Simulation summary

| compound | space group | case | functional | remark | result |
|---|---|---|---|---|---|
| MgZrAuAg | F-43m, #216 | - | GGA-PBEsol | - | bulk modulus K 118 GPa |
| Zr2TaNbGe2 | Immm, #71 | -3% biaxial strain in the (001) plane | HISS | - | average volume per atom 17.6 A^3/atom |
| HfPtO4 | I41md, #109 | - | r²SCAN | - | ΔE_f -2.14 eV atom⁻¹ |
| Ti4WGa3 | P4/mmm | - | TPSS | - | calculated energy gap 0.00 eV |
| Cu6BSn2 | Fm-3m, #225 | - | GAM | doubtful | density of states N(E) averaged over approximately E_F ± 0.2 eV 0.349 states/eV per atom |
| Sn3NiN | Cmcm, #63 | - | optB88-vdW | doubtful: it includes the strain energy of another functional's geometry | ΔE_f 0.19 eV atom⁻¹ |
| KAlS2 | R-3m, #166 | - | GGA-PBEsol | - | elastic stiffness c13 28.40 GPa; elastic stiffness c33 114.8 GPa; elastic stiffness c44 32.83 GPa; Voigt-Reuss-Hill Poisson ratio ν_VRH 0.250; polycrystalline P-wave velocity 6.312 km s⁻¹; shear sound speed (polycrystalline) 3.645 km s⁻¹ |
| Pt2Ni2CuRu3 | Fmmm, #69 | +1% biaxial strain in the (001) plane | GGA-PBEsol | - | longest Ru bond length in the first coordination shell 2.656 Å; out-of-plane strain ε_⊥ for the (001) orientation -1.176 % |
| BaPdAgSnGe | Imm2, #44 | - | optB86b-vdW | - | average volume per atom 23.8 A^3/atom |
| hexagonal Mn3Ge | - | -0.75% uniaxial strain along [0001] | HSE | - | lowest zone-center optical phonon frequency (negative if imaginary) 91.92 1/cm |
| YPtAuAg | F222, #22 | - | SG4 | - | average volume per atom 18.1 A^3/atom |
| BaSrTe2 | R3m, #160 | - | GGA-PBEsol | - | directionally averaged hole effective mass (harmonic mean) 0.336 mₑ; G_Hill 17.56 GPa; polycrystalline Young's modulus (Hill) 44.75 GPa; ΔE (vs. P4/mmm phase) 39.60 meV/atom; Voigt-Reuss-Hill Poisson ratio ν_VRH 0.274 |